DFT results

[r²SCAN] SrLa4Pt4 (I4/m): rigidity modulus = 20.8 GPa, elastic modulus = 54.9 GPa, Poisson's ratio = 0.32, ρ_calc = 8.53 g/cm³, bulk modulus = 50.4 GPa, universal elastic anisotropy index = 0.66